Simulation summary

* Nb3WTi2C6 [P-3m1, trigonal]: PBEsol bulk modulus 312 GPa
* Co3Pt4Cu [P4/mmm, tetragonal]: HSE06 bulk modulus 182 GPa
* Cs2KHS2O8 [C2/m, monoclinic]: PBEsol bulk modulus 19 GPa
* Lu3Co2Zn [P4/mmm, tetragonal]: r²SCAN bulk modulus 82 GPa
* LiSc4Ru2 [R-3m, rhombohedral]: PET-OMat-S (machine-learned potential) bulk modulus 85 GPa
* MgNi4Zn3 [P4/mmm]: HSE06 bulk modulus 135 GPa
* Cs3K2AgSb2 [R-3m, rhombohedral]: MACE-MPA-0 (machine-learned potential) bulk modulus 16 GPa
* Ag2CuSiS2Se2 [C2]: PET-MAD-S 1.6 (machine-learned potential) bulk modulus 60 GPa
* Hf4VCrN4 [Cm]: MACE-MPA-0 (machine-learned potential) bulk modulus 212 GPa
* TaCo4Al3 [P4/mmm, tetragonal]: MACE-MPA-0 (machine-learned potential) bulk modulus 194 GPa
* Zr10NbW [P-1]: PBEsol bulk modulus 101 GPa
* Pt6Al8Si [R-3, rhombohedral]: PET-MAD-S 1.6 (machine-learned potential) bulk modulus 146 GPa
* La2Y4Li5Cd [I4/mmm, tetragonal]: SevenNet-l3i5 (machine-learned potential) bulk modulus 33 GPa
* Pb3O4 [P2_1/c, monoclinic], lattice parameters set to Sn3O4 values: r2SCAN+rVV10 bulk modulus 66 GPa
* RbNa2Cu3P2 [R-3m, rhombohedral]: PET-OMAD-S (machine-learned potential) bulk modulus 37 GPa
* V4Fe7RhSi4 [P-43m, cubic]: MACE-MPA-0 (machine-learned potential) bulk modulus 298 GPa
* NbZr2SiC4 [P3m1, trigonal]: MACE-MPA-0 (machine-learned potential) bulk modulus 153 GPa
* BeCd2SSe2 [Imm2, orthorhombic]: PBEsol bulk modulus 63 GPa
* Co2FePd [P4/nmm, tetragonal]: PBEsol bulk modulus 216 GPa
* HfTiZr2O2 [Cm]: MACE-MPA-0 (machine-learned potential) bulk modulus 177 GPa
* C7H6Bi2 [P2_1, monoclinic]: rVV10 bulk modulus 10 GPa
* Ba3NaTa4Ir4 [I4mm, tetragonal]: PET-MAD-S 1.6 (machine-learned potential) bulk modulus 50 GPa
* Zr2MnIn [P4/mmm, tetragonal]: PBEsol bulk modulus 120 GPa
* Hf6AlGa2N3 [C2/m, monoclinic]: PBEsol bulk modulus 163 GPa
* Cr4Co2CAs [P-3m1], on the lattice of Cr4Zn2CAs: PET-OMat-S (machine-learned potential) bulk modulus 114 GPa
* joséite-B (Bi4Te2S): PET-OMat-S+D3(BJ) (machine-learned potential) bulk modulus 51 GPa
* MnFe3Ge4 [R3, rhombohedral]: PET-OMat-S (machine-learned potential) bulk modulus 124 GPa
* Mn16PbGe [C2/m, monoclinic]: PBEsol bulk modulus 251 GPa
* V3IrN [Pm-3m, cubic]: MACE-MPA-0 (machine-learned potential) bulk modulus 224 GPa
* RbLaS2 [R-3m]: PBEsol+D3 bulk modulus 40 GPa
* CuHg2AlTe4 [Pmn2_1, orthorhombic]: PET-OMAD-S+D3(BJ) (machine-learned potential) bulk modulus 52 GPa
* OsO4 [I-42m, tetragonal]: rev-vdW-DF2 bulk modulus 11 GPa